First-principles data

(001) TbNiGe<sub>2</sub> surface (Cmcm, No. 63), treated as non-magnetic by DFT-PBEsol → work function 4.13 eV